Calculated properties

* PtCs2F4Cl2 (space group #139): SevenNet-0 (machine-learned potential) C44 2.91 GPa, Hill-averaged Poisson ratio 0.340, polycrystalline longitudinal sound velocity 1.979 km s⁻¹, vt (polycrystal) 0.974 km s⁻¹, elastic Debye temperature θD 112.5 K
* Ga2Se5 (space group #87): PET-MAD-S 1.6 (machine-learned potential) C44 17.69 GPa, Hill-averaged Poisson ratio 0.162, polycrystalline longitudinal sound velocity 3.267 km s⁻¹, vt (polycrystal) 2.075 km s⁻¹, elastic Debye temperature θD 231.6 K
* Co7Rh2Ru3 (space group #156): MACE-MPA-0 (machine-learned potential) C44 93.45 GPa, Hill-averaged Poisson ratio 0.280
* CaZnCdTeO6 (space group R3): SevenNet-0 (machine-learned potential) C44 48.29 GPa, highest phonon frequency at q = 0 for the cell used in the calculation 660.9 cm-1, excess enthalpy over a mechanical mixture of R3 CaZn2TeO6 and R3 CaCd2TeO6 28.73 meV per atom, Hill-averaged Poisson ratio 0.328, polycrystalline longitudinal sound velocity 5.730 km s⁻¹, vt (polycrystal) 2.901 km s⁻¹
* ZrVCN (space group #166): MACE-MPA-0 (machine-learned potential) C44 64.39 GPa, Hill-averaged Poisson ratio 0.337, polycrystalline longitudinal sound velocity 7.580 km s⁻¹, vt (polycrystal) 3.762 km s⁻¹, elastic Debye temperature θD 568.1 K
* FePdOTe (space group #129): CHGNet 0.3.0 (machine-learned potential) (remark: doubtful: it relaxed to a cell whose proportions differ from the given one's by over 8%) C44 7.91 GPa, Hill-averaged Poisson ratio 0.401
* Tl2BaS2 (space group #166): rVV10 C44 23.46 GPa, Hill-averaged Poisson ratio 0.275
* CaF2 (space group P42/mnm): HSE C44 26.56 GPa, Hill-averaged Poisson ratio 0.335; vs experimental value: CaF2 (fluorite, Fm-3m): Poisson's ratio 0.28